DFT results

1. Cu-Al compound CuAl3 in C2/m: r²SCAN density ρ 4.084 g/cm3, average nearest-neighbor distance ⟨dNN⟩ 2.661 Å, unit-cell edge length a 8.994 Å, lattice parameter b 2.797 Å, unit cell dimension c 4.759 Å, cell angle beta (conventional cell) 101.0 °
2. Nb-Zn compound Nb5Zn in Cmmm: MACE-MPA-0 (machine-learned potential) (remark: without LO-TO splitting) top zone-centre optical mode 216 cm^-1